InGaAl2N4 (I-4), -1.5% biaxial strain in the (001) plane | MS0 | theoretical minimum vertical band gap 2.490 eV